Formula; Space group; System; Method; Remark; Result; experiment
TaVTi₄Ga₂; I4/mmm; +2% equibiaxial strain in (001); HSE06; -; net moment 0.45 μB per atom; -
CuGa₂AsS₂; I4̄m2; -; N12; -; theoretical band gap 0.36 eV; -
Ti₂MoNi; P4/mmm; -; WC; -; volume 14.3 Å³ per atom; -
rhombohedral nickel subsulphide; -; -; PBEsol; -; resistivity at 300 K 15.7 μΩ cm; -
InSbO₃; R3m; under an applied pressure of 4.5 GPa; r2SCAN; -; volume 15.0 Å³ per atom; -
Li₂BaP₂; I4/mmm; -; PBEsol; -; "shear modulus (Hill average) 42.34 GPa; Young's modulus (Hill average) 97.87 GPa; elastic constant C11 113.5 GPa; elastic constant C12 30.58 GPa; elastic constant C13 20.99 GPa; elastic constant C33 69.15 GPa"; -
NaScGeO4; I-4; -; SCAN+rVV10; -; energy of formation -2.53 eV per atom; -
MgZn₂SSe₂; P3m1; -; PBEsol; -; energy of formation -0.74 eV per atom; -
HgP₂; P6₃/mmc; -; rVV10; -; bulk modulus 31 GPa; -
BiSb₃STe₅; Pm; uniaxial strain ε = -1.2% along [001]; SevenNet-0+D3(BJ) (machine-learned potential); -; volume 30.6 Å³ per atom; -
Rb4Na2AsP; P-6m2; on the lattice of K4Na2AsP; HSE06; -; theoretical band gap 0.99 eV; -
Al₇NP₃As₃; R3m; -; HSE06; -; theoretical smallest direct gap 0.974 eV; -
Bi3SbSe2Te4; R3m; -; evGW0@r²SCAN; -; theoretical band gap 0.80 eV; -
AgAl₅; Pmmm; -; optPBE-vdW; -; volume 17.0 Å³ per atom; -
Ga3AlPAs3; Pmm2; -1.5% biaxial strain in the (001) plane; GFN1-xTB (tight binding); -; volume 22.7 Å³ per atom; -
TiAg; P3̄m1; 4:4 superlattice; PBEsol; -; resistivity at 300 K 50.9 μΩ cm; -
delafossite silver aluminum oxide; R3̄m; applied [0001]–[112̄0] shear of +1.5%; WC; -; theoretical smallest direct gap 2.823 eV; -
CoI₃; R3̄; under an applied pressure of 6 GPa; r²SCAN+rVV10; -; theoretical band gap 0.47 eV; -
Sr₂Y₂NaAgSe₆; Amm2; -; MACE-MPA-0 (machine-learned potential); -; energy of formation -1.59 eV per atom; -
HfSi₅C₆; R3; +3% equibiaxial strain in (0001); r2SCAN; -; "energy relative to the unstrained cell 30.58 meV/atom; mean in-plane stress, positive in tension 14.02 GPa"; -
calcium cyanamide (CaCN₂); R3̄m; -; PET-OMAD-S (machine-learned potential); -; bulk modulus 71 GPa; -
Ba₂TaNO₃; Cmcm; -; r2SCAN; -; volume 16.3 Å³ per atom; -
CrCo2Al; Fm-3m; +1% biaxial strain in the (001) plane; optB88-vdW; -; net moment 0.75 μB per atom; unstrained CrCo2Al (L2_1, Fm-3m): saturation moment per atom 0.375 μB (polycrystal, annealed 1200 K, 24 h)
Y₂AgGa; P4/mmm; -; PBEsol; -; bulk modulus 73 GPa; -
AgAuSn; F4̄3m; -; PET-MAD-S 1.6 (machine-learned potential); -; "shear modulus (Hill average) 7.49 GPa; Young's modulus (Hill average) 21.81 GPa; elastic constant C11 88.54 GPa; elastic constant C12 76.23 GPa; elastic constant C44 8.55 GPa; Poisson's ratio (Hill average) 0.455"; -
VSCl; C2/m; -; HSE06+D3(BJ); doubtful: the run may have ended in a false, metastable or unconverged electronic or spin state; net moment 0.21 μB per atom; -
Ga₄As₃Bi; P4̄3m; -; HSE06; -; lowest optical phonon at the zone centre (negative if imaginary) 60.26 cm⁻¹; -
ZrTiAg; I4mm; -; r²SCAN+SOC; -; volume 19.1 Å³ per atom; -
GaTaSe₄; P2/c; -; vdW-DF3-opt1; doubtful: the gap is so narrow that the bands may be crossed or inverted; theoretical smallest direct gap 0.473 eV; -
CsRb2KS2; P-4m2; +3.6% uniaxial strain along [100]; PBEsol+D3(BJ); -; volume 36.1 Å³ per atom; -
NbInO2; R-3m; -; PBEsol; -; bulk modulus 77 GPa; -
Y₂BiSbO₈; Cmmm; -; mBJ; -; mean electron mass 0.43 electron masses; -